Calculated properties

We ran PBE on AuCuNiSn (Pmn2_1) and found that its atomic volume is 16 Å3/atom. When InGaP2 (P3m1) ((0001) in-plane biaxial strain of +0.8%) is calculated with GW (G0W0 from PBE), the calculated direct gap Eg,dir is 1.176 eV. Measurements on unstrained Ga0.5In0.5P (alloy, F-43m) find a band gap of 1.9 eV (298 K, direct, random alloy (disordered Ga/In)). When maricite NaMnPO4 (Pnma) (-1.5% biaxial strain in the (100) plane) is calculated with r²SCAN (remark: not the ground state), the largest single-site spin moment (m_max) is 4.205 μB, the E_strain is 2.380 meV per atom and the mean biaxial stress (tension positive) is -2.171 GPa. When Ti2CrN3 (P-3m1) is calculated with PBEsol, the density of states within about 0.2 eV of the Fermi energy is 0.481 states/eV per atom, the spin polarization near EF is 15.37 % and the largest single-site spin moment (m_max) is 1.781 μB. We ran PET-MAD-S 1.6 (machine-learned potential) on Mg2MoN2Cl (P-6m2) and found that its lowest optical-branch frequency at the BZ center (negative for an imaginary mode) is -52.75 cm^-1. We ran SevenNet-l3i5 (machine-learned potential) on SrHgF3 (R3c) and found that its atomic volume is 20 Å3/atom. We ran r²SCAN on La2LuAlO6 (C2/m) (+0.8% strain applied along the [001] axis) and found that its calculated direct gap Eg,dir is 4.366 eV. When Ag2HgSiTe4 (I-42m) is calculated with r²SCAN (remark: doubtful: the gap is so narrow that the bands may be inverted), the electron effective mass is 0.04 m0. We ran rev-vdW-DF2 on AuYO2 (P4mm) and found that its atomic volume is 14 Å3/atom. We ran HSEsol on ideal beta-cristobalite GeO2 and found that its calculated direct gap Eg,dir is 4.894 eV. Experiment gives GeO2 (rutile, P42/mnm) a band gap of 4.68 eV. We ran r²SCAN on Hf2Sn2S7Se (Cm) (+1% uniaxial strain along [001]) and found that its calculated VBM–CBM gap is 0.5 eV. When Hf3AlC (Pm-3m) is calculated with AM05+SOC (remark: doubtful: it includes the strain energy of another functional's geometry), the formation energy is -0.5 eV/atom.